Computed values

amorphous HfO2 on amorphous InGaZnO4, Sn on Ga's site (charge +1; 3.3 Å into the amorphous InGaZnO4 from the interface; nearest its centre are Sn at 0.0 Å, O at 2.0 Å and O at 2.0 Å) in a stack
functional: PBEsol on HSE06 geometries
remark: atoms' shifts narrowly missed their lab check; one small model of the interface; includes a wider rearrangement of the stack
initial-state contribution to the defect-induced In 3d binding-energy shift of an atom 3.7 Å from the defect's center: 0.11 eV
initial-state contribution to the defect-induced Zn 2p binding-energy shift of an atom 3.7 Å from the defect's center: 0.33 eV
initial-state contribution to the defect-induced Ga 2p binding-energy shift of an atom 3.7 Å from the defect's center: -0.02 eV
initial-state contribution to the defect-induced O 1s binding-energy shift of an atom 3.7 Å from the defect's center: 0.31 eV